Simulation summary

Task: estimate the AM05 result for GeSi3C6 [No. 8] (under biaxial strain of +1% in the (001) plane).
Answer: average DOS within approximately ±0.2 eV of the Fermi level 0.158 states/eV per atom

Task: estimate the DFT (r2SCAN) result for TaMoSe2Te2 [No. 156] (under biaxial strain of -1.2% in the (0001) plane).
Answer: average DOS within approximately ±0.2 eV of the Fermi level 0.487 states/eV per atom